DFT results

## BCl<sub>3</sub> on rutile-phase SnO<sub>2</sub>(110) bearing 4.7 singly coordinated OH and 4.7 bridging OH per nm², not dissociated, surface concentration 0.78E14 cm-2
r2SCAN+rVV10 results
shortest interfacial B-O bond, adsorbate B to substrate O: 1.47 angstrom
shortest hydrogen bond donated by surface O-H groups, H···Cl distance: 2.06 angstrom
largest change in B-Cl bond length on adsorption: 0.171 angstrom

## BCl<sub>3</sub> on O-terminated TiN(111), with 1 ML O in the next-layer N sites and 1/3 of the O atoms capped by H, not dissociated, surface concentration 1.08E14 cm-2
r2SCAN+rVV10 results
remark: an idealized termination
shortest interfacial B-O bond, adsorbate B to substrate O: 1.47 angstrom
shortest hydrogen bond donated by surface O-H groups, H···Cl distance: 1.98 angstrom
largest change in B-Cl bond length on adsorption: 0.145 angstrom

## BH<sub>3</sub> on trimethylsilylated α-cristobalite SiO<sub>2</sub>(101) (2.4 OSiMe3 and 2.4 OH per nm²), not dissociated, surface concentration 0.61E14 cm-2
r2SCAN+rVV10 results
remark: distant slab atoms move, so it may depend on the cell's size; one of several forms of this termination; at best metastable, as a reacted form is lower in r2SCAN+rVV10
shortest interfacial B-O bond, adsorbate B to substrate O: 1.68 angstrom
largest change in B-H bond length on adsorption: 0.018 angstrom

## BF<sub>3</sub> on p(2×1)-O/Mo(110), 0.5 ML O in threefold hollows, not dissociated, surface concentration 0.89E14 cm-2
vdW-DF2 results
shortest interfacial B-O bond, adsorbate B to substrate O: 1.56 angstrom